Computed values

Calculations on the BP(110) (F-43m)/SrNb₂O₆(010) (P2₁/c) interface, fit 2 with r²SCAN+rVV10 yield a work of separation (WoS) of 1.06 J/m^2, a shortest interatomic distance across the interface of 1.43 angstrom and an interfacial dipole of 1.96 eV.